DFT results

Compound; Symmetry; Case; Functional; Remark; Result; lab value
MgZn3S3Te; #156; -; HSE06+D4; -; "calculated maximum gap around the Fermi energy 1.357 eV; calculated HOMO-LUMO gap 1.357 eV"; -
ordered SnS0.5Se1.5; #156; neutral selenium vacancy (VSe) (site 1 of 3), supercell size: 24 atoms; PBE0@PBE; -; "calculated maximum gap around the Fermi energy 1.297 eV; calculated HOMO-LUMO gap 1.297 eV"; -
NaLi2PS4; #82; tellurium on the sulfur site (TeS), on 1 of 16 sublattice sites; DFT (PBE); -; "calculated maximum gap around the Fermi energy 1.840 eV; calculated HOMO-LUMO gap 1.840 eV"; -
ordered Cd0.5Zn0.5O; #160; magnesium on the zinc site (MgZn), 25% Mg doping; r2SCAN0; -; "calculated maximum gap around the Fermi energy 2.508 eV; calculated HOMO-LUMO gap 2.508 eV"; -
Ga2S2Te; #109; -; DFT (PBE); -; "calculated maximum gap around the Fermi energy 1.991 eV; calculated HOMO-LUMO gap 1.991 eV"; -
ordered Si2.5Ge1.5C; #5; tin on the germanium site (SnGe) (site 1 of 2), on 1 of 9 sublattice sites; r2SCANh; -; "calculated maximum gap around the Fermi energy 1.282 eV; calculated HOMO-LUMO gap 1.282 eV"; -
SnPtS4; #74; neutral antisite sulfur on the platinum sublattice (SPt), supercell size: 24 atoms; HSE06@PBE; -; "calculated maximum gap around the Fermi energy 1.457 eV; calculated HOMO-LUMO gap 1.457 eV"; -
ordered Mg0.5Zn0.5O; #26; copper on the zinc site (CuZn), on 1 of 8 sublattice sites; HSEsol; doubtful; calculated maximum gap around the Fermi energy 2.996 eV; Mg0.5Zn0.5O (alloy): band gap = 4.5 eV (film)
ordered Hf0.5Zr0.5S2; #164; neutral sulfur vacancy (VS) (next to 3 Hf), +1.5% biaxial strain in the (0001) plane, 24-atom supercell; PBE+D3(BJ); doubtful: the moment doesn't fit the electron count, so bands are partly filled on this k-mesh; "calculated maximum gap around the Fermi energy 0.631 eV; calculated HOMO-LUMO gap 0.000 eV"; -
2H-CuInO2; P63/mmc; neutral Cu vacancy, 32-atom cell; r2SCANh+D4; -; "calculated maximum gap around the Fermi energy 0.989 eV; calculated HOMO-LUMO gap 0.000 eV; M_tot per cell 1 μ_B; largest single-site spin moment (m_max) 0.166 μ_B"; -
ferroelectric LiTaO3; #161; neutral lithium vacancy (VLi), supercell size: 40 atoms; DFT (PBEsol); -; "calculated maximum gap around the Fermi energy 3.478 eV; calculated HOMO-LUMO gap 0.000 eV"; undoped LiTaO3 (R3c): band gap = 4.7 eV
B2NP; R3m; Ge substituting for B (next to 1 N), 1 in 26; DFT (PBE); -; "calculated maximum gap around the Fermi energy 0.209 eV; calculated HOMO-LUMO gap 0.000 eV"; -
ordered InSe0.5S0.5; -; 2D form; DFT (PBE); -; "calculated maximum gap around the Fermi energy 1.557 eV; calculated HOMO-LUMO gap 1.557 eV"; -
Lu3GaO6; #148; lead on the gallium site (PbGa) (site 2 of 2), on 1 of 4 sublattice sites; PBE0; doubtful; calculated maximum gap around the Fermi energy 2.343 eV; -
BiSbSeTe2; -; 2D form; DFT (PBE); -; "calculated maximum gap around the Fermi energy 0.705 eV; calculated HOMO-LUMO gap 0.705 eV"; -
Li6Hf2O7; C2/c; Ti substituting for Hf, 1 in 4; HSE06 hybrid DFT; -; "calculated maximum gap around the Fermi energy 4.753 eV; calculated HOMO-LUMO gap 4.753 eV"; -